Calculated properties

1. zinc-blende aluminium phosphide (F-43m, #216), under 1 GPa pressure: GW (G0W0 from PBEsol) calculated direct band gap 4.207 eV [measured: AlP (F-43m) at ambient pressure: smallest direct gap 3.55 eV (300 K)]